Computed values

Compound & Case & Theory & Sc-N Wiberg bond order (bond to the leaving group) & Intrinsic atomic orbital charge on the central Sc [e] & Intrinsic atomic orbital charge on the leaving N [e] & Sc-O Wiberg bond order (forming bond) \\
\hline
first transition state of Sc-N bond breaking in the aqueous etching of ScN by H₃PO₄ (modeled with the Sc(OH)F(H₂O)-NHSc(OH)₂(H₂O) cluster) & 3 further explicit waters, etchant at 1 mol/L, a path on which the metal first binds the new group; at this point: Sc-O forms & ωB97M-V/SMD//B3LYP-D4 & 0.49 & 1.45 & -1.00 & 0.09 \\